DFT results

* N2 adsorbed on hydroxylated bixbyite In2O3(111), with 3.4 bridging OH per nm², coverage 0.56 per nm², intact: rev-vdW-DF2//r2SCAN+rVV10 (remark: not checked against measurements) adsorption energy (negative if bound) -0.14 eV
* Ru(Me-amd)2(CO)2 adsorbed on Al-terminated RuAl(100) precovered with 2.5 CH3 per nm², 1.61 nm² cell, Me-amd: N,N'-dimethylacetamidinate: optB88-vdW//rev-vdW-DF2 (remark: the same calculation in rev-vdW-DF2 missed its lab check on clean surfaces) adsorption energy (negative if bound) -3.11 eV, change in adsorption energy from the clean surface (positive if weaker) -0.68 eV
* Cl* on Si-terminated PtSi(011) (b < a < c) pre-covered with 17.7 Pt nm⁻², slab area 1.58 × 10⁻¹⁴ cm² per cell: optB88-vdW//rev-vdW-DF2 (remark: the same calculation in rev-vdW-DF2 missed its lab check on clean surfaces) adsorption energy (negative if bound) -3.05 eV, change in adsorption energy from the clean surface (positive if weaker) 0.74 eV
* InMe3 adsorbed on diamond(111), with one H on each top C atom, adsorbed without dissociation, 1.14/nm²: HSE06-D3//r2SCAN+rVV10 (remark: not checked against measurements) adsorption energy (negative if bound) -0.58 eV
* CH3 adsorbed on Ru(10-15) precovered with 1.8 acac per nm², 1.69 nm² cell, acac: acetylacetonate: r2SCAN+rVV10//rev-vdW-DF2 (remark: the same calculation in rev-vdW-DF2 missed its lab check on clean surfaces) adsorption energy (negative if bound) -2.73 eV
* TaCl5 on the Ti-ended clean TiN(111) slab, adsorbed without dissociation, 1.08/nm²: r2SCAN+rVV10 (remark: this method missed its lab check; the program warned about an electronic state; may include a change of the slab's magnetic state; the slab's magnetism is unchecked; the slab's magnetism is probably much exaggerated; at best metastable, as a reacted form is lower in r2SCAN+rVV10) adsorption energy (negative if bound) -6.03 eV
* acetylacetone (enol) adsorbed on bare NiO(100), coverage 0.73 per nm², intact: RPBE-D3//r2SCAN+rVV10 (remark: not checked against measurements; no Hubbard U) adsorption energy (negative if bound) -0.93 eV
* WF6 adsorbed on a β-Si3N4(10-10) surface terminated with 4.5 NH2 nm⁻² and 4.5 NH nm⁻², adsorbed without dissociation, 0.76/nm²: rev-vdW-DF2//r2SCAN+rVV10 (remark: not checked against measurements; a bond of the surface opens) adsorption energy (negative if bound) -1.00 eV
* CO adsorption on CoSi(100) terminated by both Co and Si, bearing 3.4 preadsorbed CO per nm², slab area 1.17 × 10⁻¹⁴ cm² per cell: RPBE//rev-vdW-DF2 (remark: the same calculation in rev-vdW-DF2 missed its lab check on clean surfaces) adsorption energy (negative if bound) -1.71 eV, change in adsorption energy from the clean surface (positive if weaker) 0.00 eV
* SiH3Cl adsorbed on a silicon-terminated NbSi2(10-12) slab precovered with 16.9 niobium atoms per nm², slab area 1.53 × 10⁻¹⁴ cm² per cell: r2SCAN+rVV10//rev-vdW-DF2 (remark: the same calculation in rev-vdW-DF2 missed its lab check on clean surfaces; an adsorbed state may be short-lived; it may split as it lands; the layer has a lower arrangement that the search missed; the layer is metastable) adsorption energy (negative if bound) -2.76 eV
* NO(ads) on Rh(111) precovered with cyclopentadienyl (Cp) groups at 1.9 per nm², slab area 1.57 × 10⁻¹⁴ cm² per cell: optB88-vdW//rev-vdW-DF2 (remark: the same calculation in rev-vdW-DF2 missed its lab check on clean surfaces) adsorption energy (negative if bound) -2.73 eV
* surface-bound HfF3 on (210)-oriented HfSi (silicon termination, axial lengths b < c < a): rev-vdW-DF2 (remark: this method missed its lab check) adsorption energy (negative if bound) -3.25 eV, formation energy (against Hf(s), HF(g) and H2(g)) -6.47 eV